Computed values

compound	space group	theory	remark	result
Sc2AuAl	P4/mmm	HSE06	without LO-TO splitting	highest zone-center phonon 271 cm⁻¹
Ba₂AlSiP	P2₁/m, #11	r²SCAN	-	volume 32.6 Å³ per atom
MgZrFeGe₂	C2/m, #12	PBEsol	-	lowest optical phonon at the zone centre (negative if imaginary) 79.71 cm⁻¹
C₆H₁₂N₂Te₄	P-1, #2	PBEsol+D3(BJ)	without LO-TO splitting	highest zone-center phonon 3073 cm⁻¹